We ran r2SCAN+rVV10 on Pb2PtCl6 (space group P2_1/c, monoclinic) and found that its ΔEf is -1.16 eV per atom.

When Cs2Np2ZrSe6 (space group C2/m, monoclinic) is calculated with r2SCAN+rVV10, the ΔEf is -1.74 eV per atom.

When Ti2IrPdCu2Ga2 (space group P-4m2, tetragonal) is calculated with r2SCAN, the ΔEf is -0.52 eV per atom.

When Hf4CoPt (space group I422) is calculated with r2SCAN, the ΔEf is -0.49 eV per atom.

We ran r2SCAN+rVV10 on Ba6Pd2HBr3 (space group C2/m, monoclinic) and found that its ΔEf is -1.21 eV per atom.

When KLiTl2Cl8 (space group I-4, tetragonal) is calculated with r2SCAN+rVV10, the ΔEf is -1.33 eV per atom.

When TlScGa2Br6 (space group R3, rhombohedral) is calculated with r2SCAN+rVV10, the ΔEf is -1.13 eV per atom.

When Sr8ZnGa2 (space group C2/m) is calculated with r2SCAN, the ΔEf is -0.20 eV per atom.

We ran r2SCAN on LaOSe (space group I4/mmm, tetragonal) and found that its ΔEf is -2.83 eV per atom.

When LaCuZn2Al (space group Imm2, orthorhombic) is calculated with r2SCAN, the ΔEf is -0.37 eV per atom.

When La2Al3Si (space group Pmm2, orthorhombic) is calculated with r2SCAN, the ΔEf is -0.64 eV per atom.

We ran r2SCAN on Cu4AuSb (space group F-43m, cubic) and found that its ΔEf is 0.08 eV per atom.

We ran r2SCAN on RbK(NO3)2 (space group C2/c) and found that its ΔEf is -1.05 eV per atom.

When Y4Pd2Cu (space group R-3m, rhombohedral) is calculated with r2SCAN, the ΔEf is -0.53 eV per atom.

We ran r2SCAN on IrAgZn2 (space group P4/mmm, tetragonal) and found that its ΔEf is -0.16 eV per atom.

We ran r2SCAN on Na2DyPuO6 (space group R3, rhombohedral) and found that its ΔEf is -2.68 eV per atom.

When K3Cu2HgCl9 (space group C2/m) is calculated with r2SCAN+rVV10, the ΔEf is -1.39 eV per atom.

When PdSe2Br2 (space group C2/m, monoclinic) is calculated with r2SCAN+rVV10, the ΔEf is -0.31 eV per atom.

When Hf3P (space group P4_2/n, tetragonal) is calculated with r2SCAN, the ΔEf is -0.86 eV per atom.

When Ba2RhPd3Sb4 (space group P-4m2, tetragonal) is calculated with r2SCAN, the ΔEf is -0.83 eV per atom.

We ran r2SCAN on HfFeAs (space group P4/nmm, tetragonal) and found that its ΔEf is -0.68 eV per atom.

When Cu6AlGe (space group Pmm2) is calculated with r2SCAN, the ΔEf is -0.09 eV per atom.

We ran r2SCAN+rVV10 on C13H10CdCl2N6 (space group P-1, triclinic) and found that its ΔEf is -0.14 eV per atom.

We ran r2SCAN+rVV10 on Tl2HgZn2I6 (space group P-1) and found that its ΔEf is -0.60 eV per atom.

We ran r2SCAN on Ta10Ge6C (space group P-31m) and found that its ΔEf is -0.46 eV per atom.

When C4H4ClN3 (space group Cmce) is calculated with r2SCAN+rVV10, the ΔEf is -0.10 eV per atom.

We ran r2SCAN+U+rVV10 on ScCrO2Br2 (space group Pmm2) and found that its ΔEf is -2.37 eV per atom.

We ran r2SCAN+rVV10 on C8H10CoN4O6S2 (space group P-1, triclinic) and found that its ΔEf is -0.54 eV per atom.

We ran r2SCAN+rVV10 on C17H13N (space group C2/c) and found that its ΔEf is 0.02 eV per atom.

When Sc2SeS (space group R-3m) is calculated with r2SCAN, the ΔEf is -1.98 eV per atom.

We ran r2SCAN+U on LiNpCl5 (space group C2/c, monoclinic) and found that its ΔEf is -2.05 eV per atom.

When Cs5BiF2 (space group Cmcm, orthorhombic) is calculated with r2SCAN+rVV10, the ΔEf is -1.67 eV per atom.